DFT results

We ran DFT-LDA on Ca-doped tetragonal (P42/nmc) HfO2 with Ca on 3.12% of cation sites and compensating vacancies on 1.56% of O sites (epitaxially strained to the (111) plane of the polar phase at 0% biaxial strain, in its own lowest-energy orientation, single Hf31CaO63 SQS) (remark: the same calculation in r2SCAN+rVV10 missed its lab check; the tetragonal cell is distorted, and is tetragonal only on average; linear only in small fields) and found that its orientationally averaged static dielectric constant, clamped cell is 30.9, its static ε_zz at fixed strain, z along the film normal and the fourfold axis at about 55° to z is 36.4, its lowest principal low-frequency permittivity at constant strain, electronic plus ionic is 22.4, its intermediate principal clamped static permittivity ε^S is 29.6 and its largest eigenvalue of the static dielectric tensor at fixed strain is 40.6.
When the polar Pca2₁ phase of ZrO2 with 6.25 cat.% Sn (fully relaxed Zr30Sn2O64 supercell, one special quasi-random structure) is calculated with r2SCAN+rVV10, the orientationally averaged static dielectric constant, clamped cell is 25.0, the clamped static relative permittivity along a (long axis) is 20.9, the static relative permittivity ε_r along the b axis at constant strain is 26.4 and the ε_33^S (static, polar axis c) is 27.6.
We ran r2SCAN+rVV10 with PBEsol's Born charges and ε∞ on rock-salt MgO with 5 Be for Mg in 16 formula units (lowest arrangement found, stress-free, space group P1, pseudocubic axes a ≤ b ≤ c, single domain at 0 K and fixed strain) (remark: this method missed its lab check; the rock-salt cell is probably only metastable; r2SCAN+rVV10 misses the rise in permittivity seen in real (Be,Mg)O films) and found that its average total (electronic + ionic) dielectric constant is 9.48, its static dielectric tensor component ε_aa is 9.29, its static dielectric tensor component ε_bb is 9.38 and its static dielectric tensor component ε_cc is 9.78.
We ran r2SCAN meta-GGA on La-doped tetragonal (P42/nmc) ZrO2 with La on 12.5% of cation sites and compensating vacancies on 3.12% of O sites (epitaxially strained to the (001) plane of the polar phase at +2% biaxial strain, in its own lowest-energy orientation, single Zr28La4O62 SQS) (remark: the same calculation in r2SCAN+rVV10 missed its lab check; the tetragonal cell is distorted, and is tetragonal only on average) and found that its orientationally averaged static dielectric constant, clamped cell is 32.6, its zero-frequency out-of-plane permittivity, strain-clamped, with in-plane fourfold axis is 37.9, its lowest principal low-frequency permittivity at constant strain, electronic plus ionic is 23.6, its intermediate principal clamped static permittivity ε^S is 33.6 and its largest eigenvalue of the static dielectric tensor at fixed strain is 40.4.
We ran r2SCAN+rVV10 with PBEsol's Born charges and ε∞ on Y-substituted rutile TiO2 (8-f.u. supercell, 2 Y_Ti, 1 oxygen vacancy) (fully strained single-domain (101) epilayer on IrO2, lowest-energy configuration sampled, SG P1, axes as in ideal rutile, at 0 K and constant strain) (remark: this method missed its lab check; the rutile cell is partly reconstructed; the cell is polar, so this may be a frozen ferroelectric's response; undoped rutile TiO2 comes out much too soft) and found that its average total (electronic + ionic) dielectric constant is 39.6, its zero-frequency dielectric constant for E ⊥ film plane is 45.6, its static dielectric tensor component ε_aa is 30.9, its static dielectric tensor component ε_bb is 30.7 and its static dielectric tensor component ε_cc is 57.3.
We ran r2SCAN+rVV10 with PBEsol's Born charges and ε∞ on rutile TiO2 with 1 La for Ti and 1 interstitial Li in 8 formula units (lowest arrangement found, stress-free, space group P1, the ideal rutile cell's axes a ≤ b, single domain at 0 K and fixed strain) (remark: this method missed its lab check; the rutile cell is partly reconstructed; the cell is polar, so this may be a frozen ferroelectric's response; undoped rutile TiO2 comes out much too soft) and found that its average total (electronic + ionic) dielectric constant is 36.9, its static dielectric tensor component ε_aa is 26.9, its static dielectric tensor component ε_bb is 28.9 and its static dielectric tensor component ε_cc is 54.7.
We ran DFT (PBEsol) on anatase TiO2 ((100) film at -3% biaxial strain, space group Imma, the ideal anatase cell's axes, single domain at 0 K and fixed strain) (remark: the same calculation in r2SCAN+rVV10 missed its lab check; its symmetry isn't settled) and found that its average total (electronic + ionic) dielectric constant is 61.1, its zero-frequency dielectric constant for E ⊥ film plane is 121, its static dielectric tensor component ε_aa is 121, its static dielectric tensor component ε_bb is 37.8 and its static dielectric tensor component ε_cc is 24.1.
We ran r2SCAN meta-GGA on the P42/nmc tetragonal modification of ZrO2 (epitaxially strained to the (111) plane of the polar phase at +2% biaxial strain, in its own lowest-energy orientation) (remark: the same calculation in r2SCAN+rVV10 missed its lab check; functionals disagree widely) and found that its orientationally averaged static dielectric constant, clamped cell is 136.2, its static ε_zz at fixed strain, z along the film normal and the fourfold axis at about 55° to z is 33.8, its lowest principal low-frequency permittivity at constant strain, electronic plus ionic is 17.3, its intermediate principal clamped static permittivity ε^S is 44.4 and its largest eigenvalue of the static dielectric tensor at fixed strain is 346.9.
When tetragonal (P42/nmc) HfO2 doped with Si on 3.12% of the cation sites, plus uncompensated vacancies on 1.56% of the O sites (fully relaxed Hf31SiO63 supercell, one special quasi-random structure) is calculated with r2SCAN meta-GGA (remark: the same calculation in r2SCAN+rVV10 missed its lab check; the tetragonal cell is distorted, and is tetragonal only on average; the cell is held, and may deform if free; linear only in small fields; functionals disagree widely), the orientationally averaged static dielectric constant, clamped cell is 33.0, the lowest principal low-frequency permittivity at constant strain, electronic plus ionic is 18.3, the intermediate principal clamped static permittivity ε^S is 36.0 and the largest eigenvalue of the static dielectric tensor at fixed strain is 44.8.
We ran r2SCAN+rVV10 on (Sc, P) co-doped monoclinic Hf0.5Zr0.5O2 (P21/c) with 3.12% Sc and 3.12% P on the cation sites (fully relaxed Hf15Zr15ScPO64 supercell, one special quasi-random structure) and found that its orientationally averaged static dielectric constant, clamped cell is 18.6, its lowest principal low-frequency permittivity at constant strain, electronic plus ionic is 15.7, its intermediate principal clamped static permittivity ε^S is 19.4 and its largest eigenvalue of the static dielectric tensor at fixed strain is 20.6.
When Hf0.5Zr0.5O2:(Y,Ta) in the polar Pca2₁ phase, on 6.25% and 6.25% of cation sites respectively ((001) layer biaxially strained by -2%, one Hf14Zr14Y2Ta2O64 quasirandom cell, no configurational averaging) is calculated with r2SCAN meta-GGA (remark: not checked against measurements), the orientationally averaged static dielectric constant, clamped cell is 22.4, the ε_zz^S (static, z along the film normal) is 24.0, the direction-averaged optical permittivity is 4.89, the clamped static relative permittivity along a (long axis) is 19.6, the static relative permittivity ε_r along the b axis at constant strain is 23.7 and the ε_33^S (static, polar axis c) is 24.0.
We ran DFT (PBEsol) on tetragonal (P42/nmc) Hf0.5Zr0.5O2 with Yb on 18.8% of the cation sites and compensating vacancies on 4.69% of the O sites (stress-free, one quasi-random Hf13Zr13Yb6O61 cell) (remark: the same calculation in r2SCAN+rVV10 missed its lab check; the tetragonal cell is distorted, and is tetragonal only on average; nearer to cubic than to tetragonal) and found that its orientationally averaged static dielectric constant, clamped cell is 33.4, its lowest principal low-frequency permittivity at constant strain, electronic plus ionic is 28.7, its intermediate principal clamped static permittivity ε^S is 31.4 and its largest eigenvalue of the static dielectric tensor at fixed strain is 40.0.